{"compound": "reaction cyclo[CCHCHCHCHCH]* → cyclo[CCCHCHCHCH]* + H* on Ru/Si-terminated CsCl-type RuSi(110) precovered with 12.3 Si per nm²", "system": "slab cell with a surface area of 0.97 nm²", "method": "optB88-vdW//rev-vdW-DF2", "remark": "the same calculation in rev-vdW-DF2 missed its lab check on clean surfaces' barriers; the surface itself rearranges; the barrier may be too high, as the path starts above the reactants' lowest state", "activation energy from the adsorbed reactant [eV]": 1.06}
{"compound": "HfF₂* dissociation to HfF* + F* on the HfN(100) surface exposing both Hf and N", "method": "r2SCAN+rVV10//rev-vdW-DF2", "remark": "the same calculation in rev-vdW-DF2 missed its lab check", "activation energy from the adsorbed reactant [eV]": 1.74}
{"compound": "surface reaction Al(N(CH₃)₂)(C5H5)(ad) → Al(N(CH₃)₂)(ad) + C5H5(ad) on Al-terminated Ni₂Al₃ (101̄1)", "method": "rev-vdW-DF2", "remark": "this method missed its lab check", "activation energy from the adsorbed reactant [eV]": 0.64}
{"compound": "elementary reaction SiH₂Cl₂* → SiH₂Cl* + Cl* on Si-terminated WSi₂(112) (tetragonal phase) at a preadsorbed Si coverage of 14.5 nm⁻²", "system": "slab cell with a surface area of 1.24 nm²", "method": "optB88-vdW//rev-vdW-DF2", "remark": "the same calculation in rev-vdW-DF2 missed its lab check on clean surfaces' barriers; the surface itself rearranges; the layer rearranges into a lower form than its reference; an adsorbed state may be short-lived; the search may have missed a lower arrangement of the layer", "activation energy from the adsorbed reactant [eV]": 0.57}
{"compound": "the reaction C2* → 2 C* on Rh(100)", "method": "optB88-vdW//rev-vdW-DF2", "remark": "the same calculation in rev-vdW-DF2 missed its lab check", "activation energy from the adsorbed reactant [eV]": 0.91}
{"compound": "reaction Ru(C2H5)Cp(CO)2* → Ru(CH3CH)Cp(CO)2* + H* on Ru(0001) precovered with 5.0 O per nm²", "system": "slab cell with a surface area of 1.59 nm²", "method": "r2SCAN+rVV10//rev-vdW-DF2", "remark": "the same calculation in rev-vdW-DF2 missed its lab check on clean surfaces' barriers", "activation energy from the adsorbed reactant [eV]": 0.50}
{"compound": "surface reaction HCOOH_ads → HCOO_ads + H_ads on Mo(110) with 3.6 × 10¹⁴ cm⁻² of preadsorbed PF₃", "system": "slab cell with a surface area of 1.12 nm²", "method": "optB88-vdW//rev-vdW-DF2", "remark": "the same calculation in rev-vdW-DF2 missed its lab check on clean surfaces' barriers", "activation energy from the adsorbed reactant [eV]": 0.79, "transition-state energy relative to the separately adsorbed products [eV]": 1.84, "difference in gas-referenced transition-state energy between the covered and clean surfaces (covered − clean) [eV]": -0.06}
{"compound": "Si₃H₈(ads) → SiH₃SiHSiH₃(ads) + H(ads) on Si-terminated NiSi₂(111), CO-precovered at 7.8 nm⁻²", "system": "slab cell with a surface area of 1.15 nm²", "method": "r2SCAN+rVV10//rev-vdW-DF2", "remark": "the same calculation in rev-vdW-DF2 missed its lab check on clean surfaces' barriers; the surface itself rearranges; the layer rearranges into a lower form than its reference; an adsorbed state may be short-lived; the layer has a lower arrangement that the search missed; counts from the reactant's rearranged layer; the top may be too high, as its layer is in a higher form than the reactant's; the layer is metastable", "activation energy from the adsorbed reactant [eV]": 0.89}
{"compound": "reaction CHNH* → CH* + NH* on Al/Ni-terminated NiAl(110) precovered with 5.3 Al(CH₃) per nm²", "system": "slab cell with a surface area of 0.94 nm²", "method": "optB88-vdW//rev-vdW-DF2", "remark": "the same calculation in rev-vdW-DF2 missed its lab check on clean surfaces' barriers", "activation energy from the adsorbed reactant [eV]": 1.24, "difference in gas-referenced transition-state energy between the covered and clean surfaces (covered − clean) [eV]": 0.44}
{"compound": "reaction Hf(N(CH3)2)3(Cp)* → Hf(cyclo[CCHCHCHCH])(N(CH3)2)3* + H* on Si-terminated HfSi(210) (axes b < c < a)", "method": "r2SCAN+rVV10//rev-vdW-DF2", "remark": "the same calculation in rev-vdW-DF2 missed its lab check", "activation energy from the adsorbed reactant [eV]": 0.78, "transition-state energy relative to the gas-phase reactant [eV]": -1.02}
{"compound": "reaction H2* → 2 H* on Al/Co-terminated CoAl(110) precovered with 14.3 Al per nm²", "system": "slab cell with a surface area of 0.91 nm²", "method": "RPBE//rev-vdW-DF2", "remark": "an adsorbed state may be short-lived", "activation energy from the adsorbed reactant [eV]": 0.70}
{"compound": "surface reaction HCOOH_ads → HCOO_ads + H_ads on Ir(211) with 9.1 × 10¹⁴ cm⁻² of preadsorbed CO", "system": "slab cell with a surface area of 1.09 nm²", "method": "r2SCAN+rVV10//rev-vdW-DF2", "remark": "the same calculation in rev-vdW-DF2 missed its lab check on clean surfaces' barriers", "activation energy from the adsorbed reactant [eV]": 0.47, "transition-state energy relative to the separately adsorbed products [eV]": 1.17, "difference in gas-referenced transition-state energy between the covered and clean surfaces (covered − clean) [eV]": 0.66}
{"compound": "CHCCHCHCC* → CCHCHCC* + CH* on aluminum-terminated D0₂₃-phase ZrAl₃(110)", "method": "optB88-vdW//rev-vdW-DF2", "remark": "the same calculation in rev-vdW-DF2 missed its lab check", "activation energy from the adsorbed reactant [eV]": 1.03}
{"compound": "the reaction CH3CHCH3* → CH3CCH3* + H* on Ni/Si-terminated NiSi(010) (axes b < a < c)", "method": "optB88-vdW//rev-vdW-DF2", "remark": "the same calculation in rev-vdW-DF2 missed its lab check", "activation energy from the adsorbed reactant [eV]": 1.16}
{"compound": "reaction AlH(CH3)2* → AlH(CH3)* + CH3* on Al-terminated RuAl(100) precovered with 2.5 Me-amd per nm²", "system": "1.61 nm² cell, Me-amd: N,N'-dimethylacetamidinate", "method": "r2SCAN+rVV10//rev-vdW-DF2", "remark": "the same calculation in rev-vdW-DF2 missed its lab check on clean surfaces' barriers", "activation energy from the adsorbed reactant [eV]": 1.18, "transition-state energy relative to the separately adsorbed products [eV]": 0.99, "transition-state energy relative to the gas-phase reactant [eV]": -0.84}
{"compound": "surface step SiCl₄* → SiCl₃* + Cl* on the Si-terminated (011) facet of MnP-structured RhSi (axis convention b < a < c) at 12.6 Si/nm² precoverage", "system": "slab cell with a surface area of 1.58 nm²", "method": "RPBE//rev-vdW-DF2", "remark": "the search may have missed a lower arrangement of the layer; the saddle is mainly another motion than the bond's breaking; the reactant is unbound in this method, so this means little", "activation energy from the adsorbed reactant [eV]": 0.86}
{"compound": "reaction Al(iPr-amd)(CH3)2* → Al(iPr-amd)(CH3)* + CH3* on Al/Cu-terminated η2-CuAl(001) (axes b < c < a)", "system": "iPr-amd: N,N'-diisopropylacetamidinate", "method": "rev-vdW-DF2", "remark": "this method missed its lab check", "activation energy from the adsorbed reactant [eV]": 0.13, "transition-state energy relative to the gas-phase reactant [eV]": -1.11}
{"compound": "dissociation of adsorbed CoF into adsorbed Co and adsorbed F on Co/Si-terminated CoSi₂(110)", "method": "optB88-vdW//rev-vdW-DF2", "remark": "the same calculation in rev-vdW-DF2 missed its lab check", "activation energy from the adsorbed reactant [eV]": 0.67}
{"compound": "reaction Ta((CH3)3CN)(N(CH3)2)N* → Ta((CH3)3CN)N* + N(CH3)2* on N-terminated ε-TaN(10-11)", "method": "RPBE//rev-vdW-DF2", "activation energy from the adsorbed reactant [eV]": 0.90}
{"compound": "reaction C2H6* → 2 CH3* on Sc/Si-terminated ScSi(010) (axes c < a < b)", "method": "r2SCAN+rVV10//rev-vdW-DF2", "remark": "the same calculation in rev-vdW-DF2 missed its lab check", "activation energy from the adsorbed reactant [eV]": 2.28, "transition-state energy relative to the gas-phase reactant [eV]": 1.89}
{"compound": "Si₂Cl₆* dissociation to SiCl₂SiCl₃* and Cl* on the Co/Si-terminated CoSi(100) surface at a preadsorbed Co coverage of 20.5 nm⁻²", "system": "slab cell with a surface area of 1.17 nm²", "method": "optB88-vdW//rev-vdW-DF2", "remark": "the same calculation in rev-vdW-DF2 missed its lab check on clean surfaces' barriers; it may split as it lands; further bonds break past the saddle", "activation energy from the adsorbed reactant [eV]": 0.16}
{"compound": "step SiClOCH(CH₃)₂* → CH₃CH(CH₃)O* + SiCl* on the (131) surface of C54-TiSi₂ (a < b < c) with Si/Ti termination", "method": "rev-vdW-DF2", "remark": "this method missed its lab check", "activation energy from the adsorbed reactant [eV]": 0.42}
{"compound": "SiHCl₃* → SiCl₃* + H* on the Si-terminated tetragonal MoSi₂(112) surface with 4.0 N(CH₃)₂/nm² preadsorbed", "system": "slab cell with a surface area of 1.24 nm²", "method": "RPBE//rev-vdW-DF2", "remark": "the barrier may be too low, as DFT didn't follow the whole path; the reactant is unbound in this method, so this means little", "activation energy from the adsorbed reactant [eV]": 1.45}
{"compound": "surface reaction SiF₄* → SiF₃* + F* over Si-terminated Mo₃Si(110) with a preadsorbed F density of 14.8 per nm²", "system": "slab cell with a surface area of 1.35 nm²", "method": "optB88-vdW//rev-vdW-DF2", "remark": "the same calculation in rev-vdW-DF2 missed its lab check on clean surfaces' barriers; the surface itself rearranges; the layer rearranges into a lower form than its reference; the layer has a lower arrangement that the search missed; the barrier may be too high, as the path starts above the reactants' lowest state; counts from the reactant's rearranged layer; the top may be too high, as its layer is in a higher form than the reactant's; may include a further rebuilding of the surface", "activation energy from the adsorbed reactant [eV]": 2.54}
{"compound": "the reaction Cu(hfac)(cod)* → Cu(cyclo[CCH2CH2CHCHCH2CH2CH])(hfac)* + H* on Al-terminated θ-CuAl2(001) precovered with 1.6 CH3CH(CH2)CH3 per nm²", "system": "1.83 nm² cell, cod: 1,5-cyclooctadiene, hfac: hexafluoroacetylacetonate", "method": "r2SCAN+rVV10//rev-vdW-DF2", "remark": "the same calculation in rev-vdW-DF2 missed its lab check on clean surfaces' barriers; the surface itself rearranges; an adsorbed state may be short-lived; it may split as it lands; the layer has a lower arrangement that the search missed; the barrier may be too high, as the path starts above the reactants' lowest state; the barrier may be too low, as DFT didn't follow the whole path", "activation energy from the adsorbed reactant [eV]": 1.20}